DFT results

Ca3Ir2B (space group C2/c) was studied in HSE06, where its calculated energy band gap equals 0.00 eV.